{"compound": "WZrC2", "space_group": "R-3m, No. 166", "method": "MACE-MPA-0 (machine-learned potential)", "lowest optical phonon at the zone centre (negative if imaginary) [cm⁻¹]": 78.41}
{"compound": "GaNaSe2", "space_group": "I4/mcm, No. 140", "system": "keeping the NaGaTe2 lattice", "method": "PET-OMat-S (machine-learned potential)", "lowest optical phonon at the zone centre (negative if imaginary) [cm⁻¹]": -73.85}